1. AgGaSe2 (space group R-3m): PBE theoretical density 6.70 g/cm³, signed distance to the hull of all other phases (positive above) 179 meV per atom, E_coh 2.87 eV/atom, density of states at the Fermi level 0.35 per eV per atom [lab value: AgGaSe2 (I-42d): cohesive energy 3.651 eV per atom (mass spectrometry); AgGaSe2 (chalcopyrite, I-42d): density 5.84 g/cm³ (X-ray)]
2. TiV2Cl6 (space group No. 163): r2SCAN+U+rVV10 theoretical density 3.03 g/cm³
3. NaPd3 (space group No. 221): PBE theoretical density 8.78 g/cm³, E_coh 3.06 eV/atom, density of states at the Fermi level 1.25 per eV per atom
4. LiLuTe2 (space group No. 166): r2SCAN+rVV10 theoretical density 6.60 g/cm³, signed distance to the hull of all other phases (positive above) 7 meV per atom, E_coh 4.24 eV/atom
5. Ca2NdPbN (space group P4/mmm): PBE theoretical density 6.07 g/cm³, signed distance to the hull of all other phases (positive above) -30 meV per atom, density of states at the Fermi level 0.05 per eV per atom
6. Mn3Zn (space group No. 63): r2SCAN theoretical density 6.60 g/cm³, signed distance to the hull of all other phases (positive above) 0 meV per atom, E_coh 2.85 eV/atom, density of states at the Fermi level 0.49 per eV per atom
7. Mn3Se2S (space group Cmcm): r2SCAN theoretical density 5.21 g/cm³, signed distance to the hull of all other phases (positive above) 27 meV per atom, E_coh 3.92 eV/atom
8. YNi2B2C (space group No. 139): r2SCAN theoretical density 6.18 g/cm³, E_coh 6.13 eV/atom, density of states at the Fermi level 0.55 per eV per atom